When ThMnSiO (space group P4/nmm, no. 129) is calculated with r²SCAN, the density is 7.96 g/cm³, the energy above competing phases is 58 meV/atom, the cohesive energy is 6.06 eV/atom and the states at Fermi level is 0.09 per eV per atom.
We ran r²SCAN+rVV10 on TlInGeTe$_{4}$ (space group I$\bar{4}$, no. 82) and found that its energy of formation is -0.2 eV per atom.
When Mn$_{3}$Fe$_{5}$Co$_{8}$ (space group R$\bar{3}$m, no. 166) is calculated with r²SCAN, the net moment is 2.3 μB per atom.
When Ni3O3(OH) (space group Imma) is calculated with r²SCAN+U, the density is 5.64 g/cm³ and the energy above competing phases is 25 meV/atom.
When t-zirconium dioxide is calculated with r²SCAN, the energy of formation is -3.7 eV per atom. In experiments on ZrO2 (baddeleyite, P21/c), the formation enthalpy is -1100.6 kJ/mol.
When trifluorosilane (space group R3m, no. 160) is calculated with HSE, the theoretical least direct gap is 10.32 eV.
We ran r²SCAN on ThMgIn (space group P-62m) and found that its energy of formation is -0.3 eV per atom.
When trirutile copper(II) tantalate is calculated with r²SCAN, the volume is 11 Å³ per atom.
When CsLa$_{2}$Br$_{4}$Cl (space group I4/mcm, no. 140) is calculated with r²SCAN, the volume is 34 Å³ per atom.
When CuFeVO$_{5}$ (space group C2/c, no. 15) is calculated with r²SCAN, the energy of formation is -1.8 eV per atom.
When MnV(BO$_{3}$)$_{2}$ (space group R$\bar{3}$, no. 148) is calculated with GGA-PBE, the energy of formation is -2.1 eV per atom.
We ran HSEsol on cubic cesium silver antimony bromide and found that its net moment is 0.0 μB per atom.
We ran GGA-PBE on GeSi2O6 (space group C2/c) and found that its net moment is 0.0 μB per atom.
We ran r²SCAN on AcPdSb (space group F$\bar{4}$3m, no. 216) and found that its density is 8.73 g/cm³, its energy above competing phases is 98 meV/atom and its cohesive energy is 4.55 eV/atom.
We ran HSE on CaCuTeI (space group P3m1, no. 156) and found that its theoretical band gap is 2.4 eV.
We ran HSE on beta-lead(IV) oxide (space group P4$_{2}$/mnm, no. 136) and found that its net moment is 0.0 μB per atom.
We ran r²SCAN on Fe$_{3}$As (space group Pm$\bar{3}$m, no. 221) and found that its energy of formation is -0.1 eV per atom.
We ran r²SCAN on Li2SiAs2 (space group P212121) and found that its volume is 19 Å³ per atom.
We ran r²SCAN+rVV10 on Si$_{4}$BiAs$_{3}$ (space group P$\bar{3}$m1, no. 164) and found that its shear modulus is 22 GPa and its Young's modulus is 55 GPa.
When K2MnP2O7 (space group P1) is calculated with r²SCAN+U, the largest atomic moment is 4.15 μB, the magnetisation is 0.00 T and the lead of parallel spins over the best other order is -2 meV per magnetic atom.
We ran GGA-PBE on ordered EuTe$_{0.5}$S$_{0.5}$ (space group R$\bar{3}$m, no. 166) and found that its net moment is 3.5 μB per atom.
When Th$_{2}$NbVN$_{6}$ (space group R3, no. 146) is calculated with DD-r²SCANH with spin-orbit coupling, the excess of the least direct gap over the band gap by DD-r2SCANH is 0.04 eV.
We ran GGA-PBE on CsFeSi$_{2}$O$_{6}$ (space group Fdd2, no. 43) and found that its net moment is 0.0 μB per atom.
When CuFeSeI (space group P3m1, no. 156) is calculated with r²SCAN+rVV10, the density is 5.60 g/cm³, the energy above competing phases is 116 meV/atom and the cohesive energy is 3.49 eV/atom.